DFT results

Formula; Space group; Method; Remark; Result
La₃Sb₂As; No. 71; r2SCAN+rVV10; -; "mean Bader effective charge QB of La 1.62 e; mean Bader effective charge QB of Sb -1.58 e; mean Bader effective charge QB of As -1.70 e"
Rb2PmSmTe4; P2/m; hybrid DFT (HSE06); 4f levels left out; calculated VBM–CBM gap 1.90 eV
Pd₂Au₂Sn; No. 74; DFT (r2SCAN); -; bulk resistivity times mean free path along the axis where the product is largest 13.9 ×10⁻¹⁶ Ω m²
Zn₄GaSn; No. 216; DFT (r2SCAN); -; "C_abs/V of a small sphere in water (400–700 nm) 2.9 μm²/μm³; C_abs/V of a small sphere in water (700–1350 nm) 0.76 μm²/μm³"